HfAg3 [P4/nmm] by r²SCAN => density of electronic states g(E) within roughly 0.2 eV on either side of the Fermi level 0.388 states/eV per atom